Calculated properties

monoclinic GaCl2I [C2/m], at p = 4.5 GPa by HSE06+D3 → d_max from I to its first coordination shell 2.443 angstrom, relative volume change -27.61 %